{"compound": "bare (110) face of molybdenum", "system": "reaction MoO2Cl2 → MoO2Cl* + Cl* at a full inhibitor layer of chlorotrimethylsilane (bound by SiMe3Cl → SiC3H9* + Cl*; 2.0 per nm²), 1.54 nm² cell", "method": "r²SCAN+rVV10", "remark": "not checked against measurements; the inhibitors move aside, over an unknown barrier", "ΔE, separated reactants → adsorbed products [eV]": -4.41}
{"compound": "amorphous SiO2 with 4.1 OH per nm²", "system": "reaction Ru(tmm)(CO)3 → Ru(tmm)(CO)2* + CO (Ru(tmm)(CO)3 = tricarbonyl(trimethylenemethane)ruthenium) at a full inhibitor layer of CF3COOH (bound by CF3COOH + OH* → C2O2F3* + H2O; 3.4 per nm²), less one molecule per cell,, 1.45 nm² cell", "method": "rev-vdW-DF2//r²SCAN+rVV10", "remark": "not checked against measurements; one patch of a glass that a learned potential made; the slab has a lower form", "ΔE, separated reactants → adsorbed products [eV]": 1.19, "overall reaction energy, separated reactants to separated products [eV]": 1.35}
{"compound": "bond-breaking step RuO3* → RuO2* + O* on oxygen-precovered ruthenium (0001), 9.8 O nm⁻²", "system": "1.02 nm² cell", "method": "rev-vdW-DF2", "remark": "this method puts whole depositions too far uphill", "surface reaction energy ΔE, each adsorbate in its own cell [eV]": -0.26}
{"compound": "the reaction Rh(EtCp)(cod)* → Rh(cyclo[CH2CH2CHCHCH2CHCHCH])(EtCp)* + H* on Rh(211)", "system": "cod: 1,5-cyclooctadiene", "method": "optB88-vdW//rev-vdW-DF2", "remark": "this method puts whole depositions too far uphill", "surface reaction energy ΔE, each adsorbate in its own cell [eV]": -1.02}
{"compound": "Ir(111) with 1.0 Br/nm² on the terrace", "system": "etch step *IrBr2 + *Br → IrBr3(g) (the Ir is an adatom, and takes Br from the terrace), 1.02 nm² cell", "method": "RPBE//r²SCAN+rVV10", "remark": "not checked against measurements; the open-shell product is less sure", "energy change of reaction through to fully separated products [eV]": 2.81, "negative of the adsorption energy of the gaseous product in its most stable adsorbed form found [eV]": 2.85}
{"compound": "the reaction NbF5* + SiH3* → NbF4* + SiH3F* on Si-terminated NbSi2(10-12)", "method": "rev-vdW-DF2", "remark": "this method puts whole depositions too far uphill", "surface reaction energy ΔE, each adsorbate in its own cell [eV]": -0.64}